Simulation summary

Task: estimate the r2SCAN+U+rVV10 result for Fe2O(NO3)4 (space group Fdd2).
Answer: bulk elastic modulus 19 GPa

Q: What does r2SCAN+rVV10 give for WSi2N4 (space group R3m)?
A: The bulk elastic modulus is 136 GPa.

Task: estimate the r²SCAN result for NaSr2YMg8N8 (space group C2/m).
Answer: bulk elastic modulus 107 GPa

Q: What does r²SCAN give for Zr9SiAs8 (space group R-3)?
A: The bulk elastic modulus is 122 GPa.

Q: What does r2SCAN+rVV10 give for CdIn2SnAs4 (space group I-42m)?
A: The bulk elastic modulus is 59 GPa.

Q: What does r2SCAN+rVV10 give for Pb4BiMn5Te10 (space group C2/m)?
A: The bulk elastic modulus is 51 GPa.

Q: What does r²SCAN give for BaPd4Ge12 (space group Im-3)?
A: The bulk elastic modulus is 95 GPa.

Q: What does r²SCAN give for MgTi3Fe2Zn (space group Cmmm)?
A: The bulk elastic modulus is 94 GPa.

Task: estimate the r²SCAN result for TiNbCuZnGa4 (space group P4/mmm).
Answer: bulk elastic modulus 133 GPa

Q: What does r2SCAN+rVV10 give for KCuO2 (space group Cmcm)?
A: The bulk elastic modulus is 43 GPa.

Q: What does r²SCAN give for Sc3Ti13C8 (space group Pm-3m)?
A: The bulk elastic modulus is 149 GPa.

Q: What does r2SCAN+rVV10 give for RbPb2BiSe4 (space group R-3m)?
A: The bulk elastic modulus is 41 GPa.

Q: What does r²SCAN give for Pa3AsN4 (space group Cmcm)?
A: The bulk elastic modulus is 154 GPa.

Q: What does r2SCAN+rVV10 give for K2CuVSe4 (space group Fddd)?
A: The bulk elastic modulus is 24 GPa.

Task: estimate the r²SCAN result for Be2BPN4 (space group Pc).
Answer: bulk elastic modulus 270 GPa

Task: estimate the r²SCAN result for RhCu9Al8 (space group P-3m1).
Answer: bulk elastic modulus 148 GPa

Q: What does r²SCAN give for Pb2Ti4O9F2 (space group C2/m)?
A: The bulk elastic modulus is 130 GPa.

Task: estimate the r2SCAN+rVV10 result for Sc14Se6S15 (space group P21/m).
Answer: bulk elastic modulus 64 GPa

Task: estimate the r2SCAN+rVV10 result for LiInHf2S6 (space group I41/amd).
Answer: bulk elastic modulus 56 GPa

Q: What does r²SCAN give for LiPd3O4 (space group Pmmm)?
A: The bulk elastic modulus is 140 GPa.

Q: What does r²SCAN give for LuPa3N4 (space group P4/nmm)?
A: The bulk elastic modulus is 221 GPa.

Task: estimate the r2SCAN+U result for Rb2CoTe3O12 (space group Pmna).
Answer: bulk elastic modulus 124 GPa

Q: What does r²SCAN give for YNb3O6 (space group P6322)?
A: The bulk elastic modulus is 176 GPa.

Q: What does r2SCAN+rVV10 give for MgP4O11 (space group P-1)?
A: The bulk elastic modulus is 34 GPa.